First-principles data

Calculations on orthorhombic CN2Nb3 (Immm) with MACE-MPA-0 (machine-learned potential) yield a relative energy E_rel (reference: Pmmn ordering) of -0.284 meV/atom. Calculations on tetragonal ordered Hf0.5Zr0.5O2 (I-42m) with DFT-PBEsol (remark: doubtful: it includes the strain energy of another functional's geometry) yield a relative energy E_rel (reference: Pmmn ordering) of -0.266 meV/atom. With DFT-PBE, we obtain for Zr2CN (C2/c) (remark: doubtful: it includes the strain energy of another functional's geometry) a relative energy E_rel (reference: Pmmn ordering) of -1.341 meV/atom.